According to r2SCAN+U, CsGdCoO<sub>3</sub> [Cmcm] has a hole effective mass along a of 1.4 m₀ and a hole eff. mass (c direction) of 1.4 m₀.
At the r2SCAN+rVV10 shifted to the HSE06 gap level, TlIBr [I4/mmm] shows a refractive index in the long-wavelength limit of 2.39, a high-frequency dielectric constant of 5.72, a RI at 589 nm of 2.67, a long-wavelength Δn of 0.891, a birefringence value (Δn) at λ = 589 nm of 1.333 and an E<sub>onset</sub> (direct absorption, α = 1/μm) of 2.67 eV.
According to DFT-r2SCAN, Cu5Au6Zn [Immm] has a lightness (L*) of 85, an a* value of 4, a b* of 15 and a C* value in CIELAB color space of 16.
At the r2SCAN+rVV10 level, MgInAlTe<sub>4</sub> [I-4] shows a B<sub>0</sub> of 30 GPa.